Compound; Symmetry; Case; Theory; Remark; Result
BP; F-43m, No. 216; 1/2[1-10](110) slip; HSE06 on r2SCAN geometries; not checked against measurements; γ_us (normal relaxation only) 5168 mJ/m²
low-cristobalite SiO2 (101) facet terminated by single silanols at 4.9/nm²; -; "Hf atom (in C6H17HfN2O; bonded to O and 2 N, and to 2 O of the surface) of the adsorbed product of the step O-Hf(NEtMe)3* + H2O → O-Hf(NEtMe)2(OH)* + HNEtMe (earlier: Hf(NEtMe)4 binds at O-H and loses NEtMe as HNEtMe), coverage 0.61 per nm²"; r2SCAN ΔSCF on r2SCAN+rVV10 geometries; "its lab check passed, but had no case like this; its calibration, in a metal, may not carry over; the product may have lower forms; less sure for a transition metal in a compound"; Hf 4f7/2 core-level binding energy (CLBE, from the surface's pre-adsorption vacuum level, aligned to one measured peak) 21.15 eV
Si(100)-(2×1), with one H on each dimer atom; -; "reaction Mo(MeCp)(CO)2(NO) → Mo(CO)2(NO)* + MeCp* (opening one of the surface's Si-Si bonds; Mo(MeCp)(CO)2(NO) = dicarbonyl(methylcyclopentadienyl)(nitrosyl)molybdenum), 1.18 nm² cell, gas at 10 Pa"; transition-state theory on rev-vdW-DF2//r2SCAN+rVV10; "this method missed its lab check on sticking probabilities; a lower path may exist; the product can fall back, so it assumes a further step that takes 1 s; with estimated vibrations"; "lg(r_net / s⁻¹) per site, competing pathways excluded, T = 150 °C -35.4; lg(r_net / s⁻¹) per site, competing pathways excluded, T = 250 °C -31.3; lg(r_net / s⁻¹) per site, competing pathways excluded, T = 350 °C -28.5; lg(r_net / s⁻¹) per site, competing pathways excluded, T = 450 °C -26.5"
H3PO4-induced splitting of Si(NH2)3-NHCH3 (SiCN model cluster) at its Si–N bond under aqueous conditions; -; 3 further explicit waters, etchant at 1 mol/L, associative path; ωB97M-V/C-PCM//B3LYP-D4; "this method missed its lab check; probably overstates the barrier, as another protonated group would leave first; ωB97M-V's Si-N barriers are far below those from measured etch rates"; "Gibbs free energy barrier at 25 °C (largest rise from the reactants or any preceding minimum) 52.8 kJ mol⁻¹; log₁₀(k_TST/s⁻¹) per bond (25 °C, [etchant] = 1 M) 3.5"
the reaction COOH* → COH* + O* on Ir(111); -; -; rev-vdW-DF2; this method missed its lab check; reaction barrier measured from the adsorbed reactant 1.76 eV
suspended 2-cation-layer-thick membrane cut parallel to the (110) plane of polar orthorhombic HfO2 (Pmn2_1); -; indexed on a 3.4 × 5.1 × 3.8 Å cell, bare; one-shot HSE06 on r2SCAN+rVV10 orbitals and geometries; "not checked against measurements; the k-mesh can miss a band edge"; E_vac − E_CBM(bulk) averaged over both faces 2.46 eV
one Ag atom on free-standing monolayer 1H-WS2 with two neighbouring empty S columns; -; -; HSE06+rVV10 on r2SCAN+rVV10 geometries; not checked against measurements; activation energy for penetration of the sheet from the site where it lands 3.47 eV
gas-phase DEA reaction e⁻ + SbS → Sb⁻ + S; -; -; CCSD(T)//ωB97X-D3(BJ); not checked against measurements; thermodynamic energy threshold E_thr at 0 K 2.49 eV